Computed values

Q: What does r2SCAN give for trigonal SrAlInGe2O8 (P3)?
A: The effective mass of electrons is 0.44 m₀.

Task: estimate the PBEsol result for SrB2PbS6 (P-1) (remark: doubtful).
Answer: effective mass of electrons 0.46 m₀

Task: estimate the r2SCAN result for monoclinic LaY3Hf2Zr2O14 (C2/m).
Answer: effective mass of electrons 0.76 m₀

Q: What does TASK give for Be2SnGeP4 (I-4)?
A: The effective mass of electrons is 0.31 m₀.

Task: estimate the r2SCAN result for tetragonal Cs2TeCl4Br2 (I4/mmm).
Answer: effective mass of electrons 0.59 m₀

Task: estimate the GLLB-SC result for Mg2CdHgSe4 (Cm).
Answer: effective mass of electrons 0.17 m₀

Task: estimate the SCAN+rVV10 result for orthorhombic Pb8Mg2Te5SSe4 (Amm2).
Answer: effective mass of electrons 0.40 m₀

Q: What does TASK give for rhombohedral Rb5CuSb2 (R-3m)?
A: The effective mass of electrons is 0.29 m₀.

Task: estimate the HSE06+D3 result for a two-dimensional crystal of rhombohedral SrI2 (R-3m) (3 layers).
Answer: effective mass of electrons 0.56 m₀

Q: What does r²SCAN+D3(BJ) give for Bi4TeSe3S2 (Cm)?
A: The effective mass of electrons is 0.16 m₀.

Task: estimate the rVV10 result for a two-dimensional crystal of orthorhombic ZrSSe (Pmn2_1) (3 layers).
Answer: effective mass of electrons 0.73 m₀

Task: estimate the LAK result for a two-dimensional crystal of hexagonal MoTe2 (P-6m2) (2 layers) (remark: doubtful).
Answer: effective mass of electrons 0.55 m₀

Task: estimate the PBEsol+D3 result for rhombohedral SrMgSe2 (R-3m) (remark: doubtful).
Answer: effective mass of electrons 0.16 m₀

Task: estimate the SG4 result for orthorhombic BiInS3 (Pnma).
Answer: effective mass of electrons 0.41 m₀

Task: estimate the HSEsol result for orthorhombic BeZnS2 (Pmc2_1).
Answer: effective mass of electrons 0.41 m₀

Task: estimate the r2SCAN result for trigonal CdGeTeO6 (P312).
Answer: effective mass of electrons 0.29 m₀

Task: estimate the LDA result for tetragonal Ba4SnS5 (I4/m).
Answer: effective mass of electrons 0.45 m₀

Q: What does TASK give for 1T-PtS2?
A: The effective mass of electrons is 0.34 m₀.

Task: estimate the mBEEF result for monoclinic YLuGe2O7 (C2).
Answer: effective mass of electrons 0.45 m₀

Task: estimate the r2SCAN result for monoclinic Ca5MgS6 (C2/m) (remark: doubtful).
Answer: effective mass of electrons 0.43 m₀

Task: estimate the GLLB-SC result for monoclinic Y4N2SSe2 (C2/m).
Answer: effective mass of electrons 1.05 m₀

Q: What does LDA give for K4CuAgSb2 (C2/m)?
A: The effective mass of electrons is 0.35 m₀.

Q: What does mBEEF give for Mg3HgSe4 (P-43m)?
A: The effective mass of electrons is 0.19 m₀.

Q: What does r2SCAN give for MgIn2SiO6 (I4/m)?
A: The effective mass of electrons is 0.25 m₀.

Q: What does r2SCAN give for monoclinic MgZnSi2O6 (C2/c)?
A: The effective mass of electrons is 0.47 m₀.

Task: estimate the r²SCAN+D3(BJ) result for monoclinic SnPt2O6 (C2/m) (remark: doubtful).
Answer: effective mass of electrons 0.98 m₀

Task: estimate the revTPSS result for β-quartz GeO2 (P6_222).
Answer: effective mass of electrons 0.39 m₀

Q: What does PBEsol give for Lu2ScCuO6 (P-1)?
A: The effective mass of electrons is 1.61 m₀.

Q: What does PBEsol give for monoclinic Ba2SrZn3O6 (C2)?
A: The effective mass of electrons is 0.37 m₀.

Q: What does r²SCAN+D3(BJ) give for WMoS4 (Pc) (remark: doubtful)?
A: The effective mass of electrons is 0.67 m₀.

Task: estimate the PBEsol result for tetragonal Zr3Pd4As4 (I-42m).
Answer: effective mass of electrons 0.40 m₀

Q: What does r2SCAN give for orthorhombic TlPbBr3 (Cmcm)?
A: The effective mass of electrons is 0.45 m₀.